DFT results

Ti<sub>2</sub>TaGe<sub>2</sub> in P4/mbm, tetragonal, neutral Ta-site vacancy, 30-atom cell; PBEsol; density of states within about 0.4 eV of the Fermi level: 0.595 states/eV per atom
TiPdZn<sub>2</sub> in F-43m, cubic, neutral Ti-site vacancy, 32-atom cell; r²SCAN; density of states within about 0.4 eV of the Fermi level: 0.542 states/eV per atom
BaCa2Mg2In2 in R-3m, Pb substituting for In, 1 in 8; r²SCAN; density of states within about 0.4 eV of the Fermi level: 0.444 states/eV per atom
V2CrMn in P4/mmm, Mo substituting for Mn, 1 in 8; PBEsol; density of states within about 0.4 eV of the Fermi level: 0.674 states/eV per atom